First-principles data

compound; symmetry; system; functional; remark; ionization potential (IP) [eV]
(110)-oriented monoclinic Sr2Nb2O7 surface; C2/m; 5.6 Å film; r2SCAN+D3(BJ); -; 6.74
(110)-oriented orthorhombic Al2Se3 surface; Imm2; 7.3 Å film; HSE03; -; 6.77
(101)-oriented tetragonal TlAlPo2 surface; I4/mcm; 10.7 Å film; LDA; -; 4.66
(001)-oriented monoclinic LiBeN surface; P21/c; 11.8 Å film; r2SCAN; -; 5.05
(010)-oriented orthorhombic Al2BAs3 surface; Imm2; 22.8 Å film; WC; -; 4.61
(010)-oriented monoclinic Li2BrI surface; Cm; 10.8 Å film; HISS; -; 7.63
SiSe2; P-4m2; sheet, 3 layers; SCAN+rVV10; -; 5.10
SiN2; Pa-3; (001) surface, 8.9 Å film; HSEsol; -; 6.71
(11-20)-oriented rhombohedral Ti3InS6 surface; R-3; 5.8 Å film; HSE06; -; 4.75
SrScIn; P4/nmm; (100) surface, 4.9 Å film; rMS-RPBEl; -; 2.29
(110)-oriented cubic NbMnIrAl surface; F-43m; 4.3 Å film; r2SCAN; doubtful; 4.51
(100)-oriented orthorhombic CuHgSI surface; Pna21; 10.6 Å film; HSEsol; -; 6.00
(11-20)-oriented rhombohedral MgHgI2 surface; R-3m; 12.3 Å film; r2SCAN+rVV10; -; 5.10
(100)-oriented stannite Cu2CdGeSe4 surface; -; 5.7 Å film; PBEsol; -; 5.25
InGa2N2As; Imm2; (100) surface, 3.4 Å film; HSE06; -; 4.70
monoclinic SrPb2O2Cl2; C2/m; 2D slab, 1 layer; r2SCAN; -; 6.38